Computed values

Calculations on an O atom (bonded to 2 In, 1 Ga and 1 Zn; 3.11 Å from the defect) at an O vacancy holding one H (charge +1; as H on metal; the missing O was bonded to 1 In, 1 Ga and 1 Zn; nearest metals Zn at 1.9 Å, Ga at 2.0 Å, In at 2.2 Å, Ga at 2.6 Å and Ga at 2.9 Å) in a-InGaZnO4 with r2SCAN (remark: such values missed their lab check; a learned potential made the glass) yield a ¹⁷O QCC (C_Q) of -1.65 MHz and an EFG asymmetry parameter η of 0.30.